Simulation summary

PBEsol gives V_Al^0 in 211 MAX phase AlCNb2 (32-atom cell, from the pure elements) a defect formation energy of 3.4 eV.

PBEsol predicts that Li_i^0 in lithium chloride in #71 (under +1.6% of biaxial strain in the (110) plane, 32-atom cell, Cl-rich) has a defect formation energy of 6.6 eV.

SevenNet-0 (machine-learned potential) predicts that V_Pt^0 in PtPdTe4 (platinum palladium telluride) in #14 (24-atom cell, from the pure elements) (remark: doubtful: it includes the strain energy of another functional's geometry) has a defect formation energy of 1.0 eV.

LDA predicts that V_I^0 (site 2 of 2) in Br2Ge3I4 in #164 (36-atom cell, from the pure elements) (remark: doubtful: it includes the strain energy of another functional's geometry) has a defect formation energy of 2.9 eV.

PBE+D3(BJ) gives V_Cd^0 in greenockite (cadmium sulfide) (36-atom cell, Cd-rich) (remark: doubtful: it includes the strain energy of another functional's geometry) a defect formation energy of 4.3 eV.

MACE-MPA-0 (machine-learned potential) predicts that a neutral Y vacancy in YIn3N4 in Pm-3m (32-atom cell, from the pure elements) has a defect formation energy of 7.7 eV.

LDA gives Ga_P^0 in gallium phosphide in #166 (28-atom cell, Ga-rich) a defect formation energy of 1.2 eV.

PET-OMAD-S (machine-learned potential) predicts that Si_Ge^0 in GeSi in #12 (under -1% of biaxial strain in the (11-20) plane ({110} on the underlying cubic axes), 36-atom cell, Si-rich) has a defect formation energy of 0.0 eV.

PBEsol predicts that S_Se^0 in Cd2SSe in #115 (under +1.5% of biaxial strain in the (001) plane, 32-atom cell, from the pure elements) has a defect formation energy of -0.1 eV.

PBE gives O_i^0 in MnZn4Te5 (manganese zinc telluride) in #8 (30-atom cell, from the pure elements) a defect formation energy of -0.4 eV.

PBEsol gives V_Se^0 in a sheet of germanium selenide (36-atom cell, Se-rich) a defect formation energy of 2.0 eV.

SevenNet-0+D3(BJ) (machine-learned potential) gives V_Te^0 (site 2 of 4) in BiSbSeTe2 in #8 (30-atom cell, from the pure elements) a defect formation energy of 1.3 eV.

r2SCAN gives V_Sb^0 in pyrite-type platinum diantimonide (24-atom cell, Pt-rich) a defect formation energy of 1.9 eV.

MACE-MPA-0 (machine-learned potential) predicts that a neutral C vacancy (next to 3 Nb and 1 Si) in NbSiC2 in R3m (28-atom cell, from the pure elements) (remark: doubtful: it relaxed to a cell whose proportions differ from the given one's by over 8%) has a defect formation energy of 0.4 eV.

LDA gives V_In^0 (next to 1 In and 3 Se) in GaIn3SSe3 in #156 (32-atom cell, from the pure elements) (remark: doubtful: it includes the strain energy of another functional's geometry) a defect formation energy of 2.9 eV.

PBE predicts that Nb_Ta^0 (6-fold site) in Ta2NbN3 (tantalum niobium nitride) in #174 (36-atom cell, from the pure elements) has a defect formation energy of 0.0 eV.

r2SCAN+rVV10 gives Al_Ga^0 in CuAu-ordered AlAs2Ga (64-atom cell, from the pure elements) (remark: doubtful: it includes the strain energy of another functional's geometry) a defect formation energy of -0.4 eV.

LDA gives a neutral Al-on-In antisite in Al3InSb4 in P-43m (32-atom cell, from the pure elements) (remark: doubtful) a defect formation energy of -0.2 eV.

rVV10 gives Vac_Te^0 (site 1 of 3) in MoSTe3V in #156 (24-atom cell, from the pure elements) a defect formation energy of 1.2 eV.

PET-MAD-S 1.6 (machine-learned potential) gives Vac_C^0 in NbVC (niobium vanadium carbide) in #156 (27-atom cell, from the pure elements) a defect formation energy of 2.5 eV.

PET-OMAD-S (machine-learned potential) gives W_Se^0 (next to 3 W) in S2Se2TaW in #156 (24-atom cell, from the pure elements) (remark: doubtful: it includes the strain energy of another functional's geometry) a defect formation energy of 5.3 eV.

optB86b-vdW gives a neutral O vacancy (next to 3 Ga and 1 Mg) in inverse spinel MgGa2O4 in Imma (28-atom cell, from the pure elements) (remark: doubtful: it includes the strain energy of another functional's geometry) a defect formation energy of 5.2 eV.

PBEsol predicts that V_O^0 (site 2 of 3) in GeO8Si3 in #65 (24-atom cell, from the pure elements) has a defect formation energy of 6.3 eV.

SevenNet-0 (machine-learned potential) gives a neutral Y-on-Nb antisite (site 1 of 2) in LaYNb2O8 in C2 (24-atom cell, from the pure elements) a defect formation energy of 2.8 eV.